First-principles data

(La, V)-codoped t-ZrO2 (P42/nmc) with dopants on 6.25% and 6.25% of cation sites, respectively, relaxed lattice parameters and positions (zero stress), one Zr28La2V2O64 SQS, no configurational averaging | r2SCAN+rVV10 (remark: not checked against measurements) | mean optical permittivity 5.14
gas-phase reaction H2O + SiF(OSiH3)3 → HF + Si(OH)(OSiH3)3, second reactant: a molecular model of a fluoride; surface modeled: silica | ωB97M-V//ωB97X-D3(BJ) (remark: not checked against measurements) | reaction enthalpy at 298 K 38.9 kJ/mol | Gibbs energy of reaction at 100 °C and 1 bar 35.7 kJ/mol | Gibbs energy of reaction at 200 °C and 1 bar 35.0 kJ/mol | Gibbs energy of reaction at 300 °C and 1 bar 34.2 kJ/mol | Gibbs energy of reaction at 400 °C and 1 bar 33.3 kJ/mol
RuCl2(CO)3* on mixed Ru/Si-terminated RuSi(110) (CsCl structure) | r2SCAN+rVV10//rev-vdW-DF2 (remark: the same calculation in rev-vdW-DF2 missed its lab check) | adsorption energy (negative if bound) -3.37 eV | formation energy (against Ru(s), CH4(g), H2O(g), HCl(g) and H2(g)) 3.41 eV
Nb(CH3)_ads + H_ads -> Nb_ads + CH4_ads on NbSi2(10-12) (Si-terminated) | harmonic transition-state theory on optB88-vdW//rev-vdW-DF2 (remark: the same calculation in rev-vdW-DF2 missed its lab check on barriers; the surface itself rearranges; the saddle is only one stage's, and another may be higher; DFT didn't follow the whole path) | log10 of the forward rate constant in s⁻¹ (200 °C, per site at unit coverages) 3.4 | log10 of the forward rate constant in s⁻¹ (300 °C, per site at unit coverages) 5.0 | log10 of the forward rate constant in s⁻¹ (400 °C, per site at unit coverages) 6.1 | log10 of the backward rate constant in s⁻¹ (300 °C, per site at unit coverages) 6.8
InGaZnO4 in a low-density amorphous state at 5.53 g/cm³, O atom (neighbours Zn at 2.00 Å (which has 4 O), Zn at 2.00 Å (4 O), Zn at 2.06 Å (4 O), Zn at 2.15 Å (4 O), Zn at 2.31 Å (4 O)), defect-free quenched configuration #4, spectral broadening 1 eV, measured ZnO peak used as the energy calibration standard | LAK with a full core hole on r2SCAN geometries (remark: such values missed their lab check; a learned potential made the glass) | onset of the O K-edge absorption (where the cross-section reaches 0.25 Mb) 532.14 eV | centroid of the O K-edge absorption (over 528 to 548 eV) 538.27 eV | peak energy of the O K-edge absorption (1st of 3 peaks) 534.0 eV | peak energy of the O K-edge absorption (2nd of 3 peaks) 536.3 eV | peak energy of the O K-edge absorption (3rd of 3 peaks) 538.5 eV
reaction Mo(N(CH3)2)2(NH)* → Mo(HN(CH3)2)(N(CH3)2)N* on Mo/N-terminated β-Mo2N(001) | r2SCAN+rVV10//rev-vdW-DF2 (remark: this method puts whole depositions too far uphill) | reaction energy (each species adsorbed separately) 0.48 eV
gas-phase dissociation BH2(PH3)⁻ (rearranged) → BH(PH3)⁻ + H | ωB97M-V//ωB97X-D3(BJ) (remark: not checked against measurements) | dissociation energy at 0 K 6.78 eV
hydroxylated monoclinic HfO2(-111), with 2.3 terminal OH and 2.3 bridging OH per nm², Si atom (bonded to 3 O and C, and to O of the surface) of intact adsorbed Si(nPr)(OMe)3, coverage 0.76 per nm² | PBEsol ΔSCF on r2SCAN+rVV10 geometries (remark: not checked against measurements) | core-level Si 2p3/2 binding-energy shift (relative to Si bonded to 3 O and C in gaseous Si(nPr)(OMe)3) -0.12 eV
bond-breaking step that turns adsorbed AlHBr into adsorbed AlBr plus hydrogen adatom on Al/Sc-terminated Al3Sc(111) | RPBE//rev-vdW-DF2 | activation barrier from the adsorbed reactant 0.33 eV
pair of neutral Rb and Pd atoms in vacuum, lowest-energy state found, classical scattering from the repulsive branch, as a function of c.m. collision energy | scalar-relativistic CCSD(T) (remark: not checked against measurements) | momentum-transfer cross section (at 100 eV) 4.65 Å² | momentum-transfer cross section (at 300 eV) 3.03 Å² | momentum-transfer cross section (at 1000 eV) 1.73 Å² | momentum-transfer cross section (at 3000 eV) 0.898 Å²
a shorted capacitor of wurtzite GaN (0001) between Au(111) electrodes, 8 cation planes thick, fcc Au strained to fit the film, abrupt single-domain model | RPBE on r2SCAN+rVV10 geometries (remark: the same calculation in HSE06 missed its lab check; in GaN, electron barriers came out too high and hole barriers too low) | electron barrier (interface that the polarization points away from) 1.54 eV | electron barrier (interface that the polarization points toward) 0.78 eV | hole barrier (interface that the polarization points away from) 0.51 eV | hole barrier (interface that the polarization points toward) 1.26 eV
TiN(100) (clean surface), reaction [C2H5S]* + Ru(tmm)(CO)3 → [C2H5S]Ru(tmm)(CO)2* + CO (Ru(tmm)(CO)3 = tricarbonyl(trimethylenemethane)ruthenium) at a full inhibitor layer of ethanethiol (bound by EtSH → C2H5S* + ½ H2; 5.0 per nm²), less one molecule per cell,, surface cell area 1.78 nm², p = 10 Pa | transition-state theory on optB88-vdW//r2SCAN+rVV10 (remark: not checked against measurements; an unconfirmed saddle; the separated products may be too high; with estimated vibrations) | log10 of the net rate per site in s⁻¹, ignoring competing reactions (150 °C) -8.4 | log10 of the net rate per site in s⁻¹, ignoring competing reactions (250 °C) -7.2 | log10 of the net rate per site in s⁻¹, ignoring competing reactions (350 °C) -6.4
amorphous form of Ga2O3, O atom (bonded to 3 Ga; 3.77 Å from the defect) (the higher in coupling of 2 such) at interstitial H (charge +1; as a hydroxyl; nearest metals Ga at 2.5 Å, Ga at 2.7 Å, Ga at 2.8 Å, Ga at 2.8 Å and Ga at 2.8 Å) | HSE06 on r2SCAN geometries (remark: such values missed their lab check; a learned potential made the glass) | quadrupole coupling C_Q of ¹⁷O 6.42 MHz
bare Ru(0001) surface, (cyclopentadienyl)tris(dimethylamido)hafnium adsorbed on a full inhibitor layer of trichloro(propyl)silane (bound by Si(nPr)Cl3 → SiC3H7Cl* + 2 Cl*; 1.3 per nm²), 1.57 nm² of surface per supercell | transition-state theory on optB88-vdW//r2SCAN+rVV10 (remark: not checked against measurements; with estimated vibrations) | Arrhenius activation energy of molecular desorption (250 °C) 2.51 eV | log10 of the rate constant of molecular desorption in s⁻¹ (150 °C) -6.1 | log10 of the rate constant of molecular desorption in s⁻¹ (250 °C) -0.4 | log10 of the rate constant of molecular desorption in s⁻¹ (350 °C) 3.5
2H-MoS2 (space group P63/mmc), F on S's site, 2H polytype, at the measured lattice, charge -1, atom: Mo with 5 S at 2.34 to 2.40 Å and 1 F at 2.88 Å, 2.9 Å from the defect | r2SCAN ΔSCF (remark: such values missed their lab check, which had only other elements) | core-level Mo 3d binding-energy shift (relative to the perfect crystal) -1.33 eV | initial-state part of the Mo 3d shift (relative to the perfect crystal) -1.17 eV | final-state (screening) part of the Mo 3d shift (relative to the perfect crystal) -0.16 eV
an extra Cu atom in amorphous SiO2 of ordinary density, built by bond switching, charge +2, mean over cells' lowest sites | r2SCAN (remark: the glass is a bond-switching model) | Bader charge of Cu 1.27 e | net spin moment 1 μB
gaseous Rh(Me-amd)2, name: bis(N,N'-dimethylacetamidinato)rhodium | B2GP-PLYP-D3(BJ)//ωB97X-D3(BJ) (remark: not checked against measurements) | vertical ionization energy 6.29 eV | vertical electron affinity 0.49 eV | adiabatic electron affinity 0.66 eV | anion vertical detachment energy 0.85 eV
unsupported (110) nanosheet of 5 cation layers taken from cubic rock-salt MgO (Fm-3m), unpassivated | HSE06 on r2SCAN+rVV10 geometries (remark: not checked against measurements; the k-mesh can miss a band edge) | electron affinity (from the bulk band edge, mean of both faces) 0.07 eV
pristine Mo(110) against a methylated amorphous SiO2 model of SiOCH bearing 2.8 Si-CH3 and 1.4 OH groups per nm², initial uptake of Mo(C6H6)2 with no inhibitor, precursor partial pressure 10 Pa | transition-state theory on r2SCAN+rVV10 (no better than guessing on published processes) (remark: this method missed its lab check on sticking probabilities; first steps on ideal surfaces, not a film's selectivity; one patch of a glass that a learned potential made; the limits are for a further step that takes 1 s or no time; the slab may have a lower form; this approach missed its lab check on selectivity; uptake on Mo(110) may be too high; uptake on SiOCH may be too low) | lower limit of log10 of the uptake rate on Mo(110) over that on SiOCH (250 °C) 11.3 | lower limit of log10 of the uptake rate on Mo(110) over that on SiOCH (350 °C) 10.2 | upper limit of log10 of the uptake rate on Mo(110) over that on SiOCH (250 °C) 14.2 | upper limit of log10 of the uptake rate on Mo(110) over that on SiOCH (350 °C) 14.8
otherwise H-covered Si(110), band of the bend of GeH bonded to Ge and two Si (2 modes per cell) at the reacting site after the step SiH2Cl2(g) → SiHCl2* + H* (at two bonded surface atoms (bare Ge and bare Ge)), 1.3 nm² cell | r2SCAN+rVV10 (remark: the product may have lower forms) | harmonic wavenumber of the band's lowest mode 579 cm-1 | harmonic wavenumber of the band's highest mode 588 cm-1
clean AlN(10-10), gain peak (mostly the N-H stretch of weakly hydrogen-bonded NH2 bonded to Al and N) in the infrared difference spectrum (after less before, reacting groups only, field normal to the surface, 20 cm-1 line width) of the step N2H4(g) → N2H3* + H* (at two bonded surface atoms (bare Al and bare N)), computational cell 1.2 nm² in area | r2SCAN+rVV10 (remark: the product may have lower forms) | harmonic wavenumber 3217 cm-1
perovskite cell of 8 SrTiO3 units with 4 of its strontium atoms replaced by barium, one quasi-random cell, (001) film at -2% biaxial strain, space group P42mc, pseudocubic axes a ≤ b | r2SCAN+rVV10 (remark: not checked against measurements; for one orientation of the dopants; the cell is polar, so this may be a frozen ferroelectric's response; omits the quantum motion that keeps real SrTiO3 non-polar; includes local shifts around the defects) | ionic polarization from formal charges 25.7 μC/cm²
gas-phase ligand exchange Al(CH3CH(CH3)O)(CH3)2 + AlH3 → AlH(CH3CH(CH3)O)(CH3) + AlH2(CH3) | CCSD(T)//ωB97X-D3(BJ) (remark: not checked against measurements) | reaction enthalpy at 298 K 0.8 kJ/mol
Mg on Ga's site with added H near the interface of amorphous HfO2 on amorphous InGa3Zn2O8, 2.9 Å into the amorphous InGa3Zn2O8 from interface 1 | HISS (remark: one site in one model; shallow levels aren't counted) | stable charge with the Fermi level at the VBM of amorphous InGa3Zn2O8 2 e | stable charge with the Fermi level at the CBM of amorphous InGa3Zn2O8 0.00 e